Computed values

Task: estimate the HSE06 result for BaAu2Sn (10-10) in #166 (d_slab = 8.2 Å).
Answer: DOS within ~0.2 eV of EF 0.266 states/eV per atom

Task: estimate the r²SCAN result for CsAlBiH in #156.
Answer: C44 14.36 GPa, ν_VRH 0.244, polycrystalline P-wave velocity 2.969 km/s, vt (polycrystal) 1.727 km/s and Debye temperature from elastic constants 182.7 K

Q: What does SevenNet-0 (machine-learned potential) give for the point defect N_C (site 1 of 4) in Si2C (disilicon carbide) in #8 (1 in every 12 substituted) (remark: doubtful: it relaxed to a cell whose proportions differ from the given one's by over 8%)?
A: The substitutional energy is -0.27 eV.

Task: estimate the r²SCAN+rVV10 result for the neutral point defect Ir_Te in IrAsTe in #198 (48-atom supercell).
Answer: M_tot per cell 1 μ_B and largest atomic spin magnetic moment 0.445 μ_B

Task: estimate the r²SCAN result for Nb3WMn8 in #156.
Answer: lattice constant a 4.758 Å and c-axis lattice parameter 7.779 Å

Task: estimate the TM result for a neutral Cd vacancy (site 1 of 4) in Cd4SnS4Se in R3m (30-atom cell, from the pure elements) (remark: doubtful: it includes the strain energy of another functional's geometry).
Answer: E_form 1.09 eV

Q: What does PBEsol give for Mn2Zr3S8 in #12?
A: The DOS within ~0.4 eV of EF is 0.293 states/eV per atom, the spin polarisation near the Fermi level is 1.97 % and the largest atomic spin magnetic moment is 3.849 μ_B.

Task: estimate the r²SCAN result for Y2CoAl4Ge2 in #139.
Answer: E_f -0.70 eV/atom